formula, symmetry, case, method, remark, result
C on O's site with added H near the interface of amorphous SiO2 on amorphous InGaZnO4 (model 2), -, 1.9 Å into the amorphous InGaZnO4 from interface 1, DFT-r2SCAN, one site in one model; one charge is only metastable; the passivant doesn't stay bonded at the defect; includes a wider rearrangement of the stack; an unsure charge correction; its depth differs with its charge; the same calculation in HSE06 missed its lab check, (+5/+4) charge transition level above the a-InGaZnO4 VBM 3.53 eV
atomic H on Al–Rh-terminated RhAl(110) in the presence of 3.0 adsorbed CH2CHCH2 per nm², -, 1.01 nm² cell, rev-vdW-DF2, this method missed its lab check on clean surfaces, E_form (ref. H2(g)) -0.51 eV; adsorption energy relative to that on the clean surface (positive = destabilized) -0.02 eV
Si–O bond cleavage in Si(OH)2F-OSi(OH)3 (a cluster model of SiO2) by H3PO4 in aqueous solution, -, "4 further explicit waters, etchant at 1 mol/L, associative path", r2SCAN-D4/SMD//B3LYP-D4, this method missed its lab check, "Gibbs free energy of the reactant complex relative to the separated reactants at 25 °C -3.3 kJ/mol; G_rel of the Si–O bond-forming, H-transfer transition state TS1 (25 °C, zero at separated reactants) 24.9 kJ/mol; relative Gibbs energy of intermediate 1 (adduct, 25 °C, separated reactants = 0) 14.8 kJ/mol; free energy of the hydrogen-transfer transition state TS2 with respect to the isolated reactants at 25 °C 44.8 kJ/mol; ΔG(separated reactants → adduct Int2) at 25 °C 48.5 kJ/mol; ΔG‡ for Si-O bond cleavage via TS3 measured from the separated reactants at 25 °C 49.8 kJ/mol"
interstitial O near the interface of SiO2 with Al0.25Ga0.75N of either polarity, -, "0.4 Å into the amorphous SiO2 from interface 2, the N face, (000-1), of Al0.25Ga0.75N against SiO2, bonded to 1 N + 1 Si at charge +1, bonded to 1 Al + 1 Ga + 1 Si at charge -2", HISS, one site in one model; includes a wider rearrangement of the stack; the same calculation in HSE06 missed its lab check, "Hubbard U of the defect level, U_eff, with q = 0 as the middle charge state 3.11 eV"
2×1-reconstructed (100) face of silicon with each row consisting of identically oriented NH2–Si–Si–H dimers, -, "band of the Mo-Cl stretch of Cl bonded to Mo (mixed with the wag of NH2 bonded to Si; motion of the slab's own bonds; 2 modes per cell) at the reacting site after the step N-H* + MoO2Cl2 → N-MoO2Cl* + HCl, 1.2 nm² cell", DFT-PBEsol, the product may have lower forms, average bond length for the stretching mode 2.269 Å
cyclo[C(CHCH3)CHCHCHCH] adsorbed on Ru/Si-terminated CsCl-type RuSi(110) precovered with 12.3 Si per nm², -, 0.97 nm² cell, RPBE//rev-vdW-DF2, the same calculation in rev-vdW-DF2 missed its lab check on clean surfaces, energy of adsorption (negative = exothermic) -0.13 eV
amorphous In2O3 capped with amorphous HfO2, -, In atom (bonded to 5 O at 2.17 to 2.27 Å and 1 N at 2.20 Å; bonded to the added N; 2.1 Å into the amorphous In2O3 from the interface) at an O vacancy with added N (charge -1; at the interface) in a stack, DFT-HSE06, one small model of the interface, In IAO charge (ground state) 1.14 e
cubic BN (F-43m) with O/(O+N) = 1.56% (1.3×10²¹ cm⁻³), -, "periodic array of neutral dopants, at the undoped r2SCAN lattice, no spin-orbit coupling", TASK on r2SCAN geometries, not checked against measurements, electron–dopant scattering potential (rms matrix element × cell volume) for states 1.74 Å⁻¹ apart and 0.00 eV from the band edge 110 eV Å³
the aqueous cleavage of the Hf-O bond of HfF3-OSi(OH)3 (a cluster model of a silicate of Hf) by acid hydrolysis with H3O⁺, -, "3 further explicit waters, etchant at 1 mol/L, hydrolysis", ωB97M-V/SMD//B3LYP-D4, "this method missed its lab check; includes the metal's uptake of water; the metal may hold too few waters; forms with a further bridge, which can be much lower, were left out", "transition-state Gibbs energy with respect to the separated reactants (Hf–O scission, 25 °C) -48.0 kJ/mol"
reaction Ti(CH3)2Cp2* → Ti(CH2)(CH3)Cp2* + H* on Si-terminated C54-TiSi2(111) precovered with 17.6 Ti per nm², -, 1.82 nm² cell, optB88-vdW//rev-vdW-DF2, the same calculation in rev-vdW-DF2 missed its lab check on clean surfaces' barriers; the program warned about an electronic state; it may split as it lands, forward activation barrier from the adsorbed reactant 0.29 eV
"fluorinated monoclinic HfO2(-111), with 18.3 F per nm²", -, "F atom (bonded to B; one of 2 alike) of intact adsorbed BF3, coverage 0.76 per nm²", PBEsol ΔSCF on r2SCAN+rVV10 geometries, "not checked against measurements; the surface is metastable, as it has a lower form; a bond of the surface opens", F 1s core-level shift (CLS) from the line of F bound to B in gas-phase BF3 -2.10 eV
4H-SiC, -, "B-Ga pair (B_Si–Ga_Si), in its lowest form at each charge", DD-r2SCAN, not checked against measurements, "lowest principal value of the elastic dipole tensor for q = -1, E_F = E_VBM (positive = expansive) -7.2 eV; intermediate principal component of the defect elastic dipole in charge state -1, Fermi energy at the valence-band maximum, positive for a defect that expands the host -3.0 eV; largest principal value of the elastic dipole tensor in charge state -1 with the Fermi level at the VBM (positive for lattice expansion) 2.3 eV"
SiCl2SiCl3–Cl bond-breaking step Si2Cl6* → SiCl2SiCl3* + Cl* on Si-terminated CoSi2(111) with 1.8 PF3 nm⁻² preadsorbed, -, 1.12 nm² cell, harmonic transition-state theory on r2SCAN+rVV10//rev-vdW-DF2, "the same calculation in rev-vdW-DF2 missed its lab check on clean surfaces' barriers; may be too fast, as any rise to the separated fragments isn't counted", "log10(k_1/s⁻¹), forward step, T = 200 °C -0.1; log10(k_1/s⁻¹), forward step, T = 300 °C 2.1; log10(k_1/s⁻¹), forward step, T = 400 °C 3.7; log10(s_r) at 300 °C, with s_r the reactive sticking coefficient without blocking by the layer -9.7"
Mn substituting for Si at the coincidence interface of C54 TiSi2(001) with two sheets of graphene, -, "substituting on the most open Si site, one solute atom per 0.59 nm², matched at 1:4 surface cells, rotated by 0.1°, graphene strained by -2.8% and -3.4%, with a the shortest axis and c the longest", r2SCAN+rVV10, "not checked against measurements; an idealized interface, with no sites tried inside the graphene", segregation energy relative to a substitutional site in bulk TiSi2 (negative = favorable segregation) -0.97 eV
low quartz (SiO2), -, "Ge-Na pair (Ge_Si–Na_i), net spin 0 μB at charge +1 and 1 μB at charge 0, in a metastable form at charge 0", DFT-r2SCAN, one charge is never the lowest (negative U); such values missed their lab check, "E_rel (q = +1, from the q = 0 geometry) 2.44 eV; Huang–Rhys factor S for relaxation in charge state +1 from the geometry of charge state 0 82; energy of the effective phonon mode at charge +1, 1D configuration coordinate for the +1/0 transition 27 meV; energy of the effective phonon mode at charge 0, 1D configuration coordinate for the +1/0 transition 29 meV; PL band width W(0 K) for hole capture by the 0 state 0.70 eV"
pseudomorphic Al0.25Ga0.75N/GaN(0001), -, N atom (bonded to 4 Ga at 1.91 to 1.97 Å; 2.6 Å from the defect's centre; 1.6 Å into the GaN from the interface at the Ga face (0001) of GaN) at an N vacancy with added F (charge 0; 2.2 Å into the GaN from the interface at the Ga face (0001) of GaN) in a stack, PBEsol ΔSCF on HSE06 geometries, atoms' shifts narrowly missed their lab check; one small model of the interface; the alloy is an ordered stand-in, N 1s binding energy minus its average over interior sites of the GaN without the defect 0.04 eV; initial-state N 1s CLS vs. the mean line of the defect-free GaN interior 0.01 eV; core-hole relaxation part of the N 1s chemical shift with respect to the mean line inside the defect-free GaN 0.03 eV
the transition state for diffusion of H into the Ni/Si-terminated NiSi(010) surface, -, "axes b < a < c, the most weakly bound atom of an adsorbed layer of 10.4 H atoms/nm² (6 per cell), with the others left on the surface, between its most stable site on the surface and that up to 2.15 Å deep", rev-vdW-DF2, -, "maximum host-atom displacement induced by all H atoms in the cell 0.21 Å; total strain energy of the substrate in the simulation cell, arising from all its H atoms 0.43 eV"
NbC (niobium carbide), Fm-3m, "Zr diffusing by the vacancy mechanism, on Nb's site, paired with a vacancy of Nb", PBEsol on r2SCAN geometries, not checked against measurements; the ideal crystal is unstable in this method; activation energies built on it missed their lab check, "migration barrier in all three dimensions 5.28 eV; highest transition-state energy among the impurity hops, referenced to the ground-state impurity–vacancy complex 5.18 eV"
3R-MoS2, -, "Cl at the S position, on the 3a site with 3 Mo neighbours at a mean 2.40 Å", r2SCAN+rVV10 with HSE06 band edges, "unreliable, as a larger cell changes the relaxation energy greatly; this method missed its lab check on levels", relaxation energy for hole capture in charge state 0 0.10 eV
vitreous As2Se3, -, "reaction As-Se + NH3 → As-NH2 + H-Se of one molecule with one As-Se bond, at one 2.41 Å bond picked as typical, with the attacked As bonded to 3 Se, and the leaving Se to 2 As at an angle of 94° to the bond, with the molecule beside it, before it reacts", r2SCAN+rVV10, a learned potential made the glass; other bonds change too, atoms-in-molecules (AIM) charge on the As undergoing attack 0.50 e; q_Bader(leaving Se) -0.41 e; Bader charge of the nitrogen from the molecule -1.25 e; AIM charge on the hydrogen atom being transferred 0.47 e
rutile GeO2, P42/mnm, "Ga at the Ge position, charge 0, spin 1/2, about Cs symmetry, nucleus: O with 3 Ge at 1.89 to 1.90 Å, 2.64 Å from the atom with the most spin, mean of 2 alike", DFT-HSE06, -, l = 1 component of the spin population in the atom's PAW sphere 0.027 electrons
gaseous zirconium tetrabromide (ZrBr4), -, "Br atom (bonded to Zr; one of 4 alike), isolated molecule", all-electron r2SCAN ΔSCF on r2SCAN+rVV10 geometries, "its lab check passed, but lacked some of these elements", Br 3d5/2 core-level shift (CLS) from the line of Br bound to H in gas-phase HBr -1.25 eV
Mo, Im-3m, "freestanding nanowire (growth direction [100], diameter 1.95 nm), 60 atoms per repeat", DFT-r2SCAN, -, "mean change in bond length after relaxation, relative to the as-cut structure -1.0 %; maximum internuclear distance across the wire 18.7 Å"
transition state of the gas-phase abstraction Co(EtCp)2 + H → Co(cyclo[C(CHCH3)CHCHCHCH])(EtCp) + H2, -, triplet path, ωB97X-D3(BJ), -, r_C–H (breaking bond) 1.26 Å; C–H Mayer BO (bond being broken) 0.58; H–H bond-forming distance 1.03 Å; MBO of the forming H–H bond 0.39